Computed values

Compound, Method, Remark, Result
the aqueous equilibrium [BF2(OH)2]⁻ ⇌ [BOF2(OH)]²⁻ + H⁺, ωB97M-V/SMD//B3LYP-D4 with 12 explicit outer waters plus a DLPNO-CCSD(T) correction found without them, the same calculation in ωB97M-V/SMD missed its lab check; the method's mean absolute error on like measurements is 1.9 log units, pK_a at 25 °C 18.9
gas-phase dissociative electron attachment e⁻ + YCl2(NHMe) → YCl2 + NHMe⁻, PBE0-D3(BJ)//ωB97X-D3(BJ), not checked against measurements, thermodynamic threshold energy at 0 K 3.61 eV